Calculated properties

## the product complex of the gas-phase protolysis Sn(N(CH3)2)4 + N2H4 → Sn(N(CH3)2)3(NH2NH) + HN(CH3)2, singlet
ωB97X-D3(BJ) results
r(H–N) for the bond made in the reaction: 1.02 Å
Mayer bond index of the H-N bond that the reaction creates: 0.93

## product complex of the gas-phase reaction Mo((CH3)3CN)2(N(CH3)2)2 + SiH3OH → Mo((CH3)3CN)2(N(CH3)2)(OSiH3) + HN(CH3)2, singlet; second reactant: a molecular model of a lone silanol, in its smallest model; surface modeled: silica
ωB97X-D3(BJ) results
r(H–N) for the bond made in the reaction: 1.01 Å
Mayer bond index of the H-N bond that the reaction creates: 0.93

## transition state of the gas-phase protolysis Si(CH3)3(N(CH3)2) + PH3 → CH3Si(CH3)2PH2 + HN(CH3)2, on the singlet potential energy surface
ωB97X-D3(BJ) results
d(H–N) of the forming bond: 1.05 Å
Mayer bond order between the bond-forming H and N atoms: 0.78

## product complex of the gas-phase protolysis Nb((CH3)3CN)(N(CH3)2)3 + HI → Nb((CH3)3CN)(N(CH3)2)2I + HN(CH3)2, multiplicity = 1
ωB97X-D3(BJ) results
r(H–N) for the bond made in the reaction: 1.02 Å
Mayer bond index of the H-N bond that the reaction creates: 0.93

## transition state of the gas-phase reaction MoO2(acac)2 + SiH3NHSiH3 → MoO(N(SiH3)2)(acac)2(OH), singlet path; second reactant: a molecular model of an imide bridge; surface modeled: silicon nitride; acac: acetylacetonate
ωB97X-D3(BJ) results
bond-breaking H···N distance: 1.31 Å
Mayer bond order of the breaking H–N bond: 0.36
d(Mo–N) of the forming bond: 2.27 Å
Mayer bond order between the bond-forming Mo and N atoms: 0.59
d(H–O) of the forming bond: 1.17 Å
Mayer bond order between the bond-forming H and O atoms: 0.54

## product complex of the gas-phase protolysis Mo(N(CH3)2)4 + CH3CH(CH3)OH → Mo(CH3CH(CH3)O)(N(CH3)2)3 + HN(CH3)2, multiplicity = 1
ωB97X-D3(BJ) results
r(H–N) for the bond made in the reaction: 1.01 Å
Mayer bond index of the H-N bond that the reaction creates: 0.93

## intermediate of the gas-phase protolysis Ru(Me-amd)2(CO)2 + HI → Ru(Me-amd)I(CO)2 + HMe-amd, singlet, whose only reacting bonds are the old Ru-N and the new H-N; HMe-amd: N,N'-dimethylacetamidine, Me-amd: N,N'-dimethylacetamidinate
ωB97X-D3(BJ) results
r(H–N) for the bond made in the reaction: 1.06 Å
Mayer bond index of the H-N bond that the reaction creates: 0.77

## transition state of the gas-phase protolysis Sb(N(CH3)2)3 + N2H4 → Sb(N(CH3)2)2(NH2NH) + HN(CH3)2, on the singlet potential energy surface
ωB97X-D3(BJ) results
d(H–N) of the forming bond: 1.20 Å
Mayer bond order between the bond-forming H and N atoms: 0.57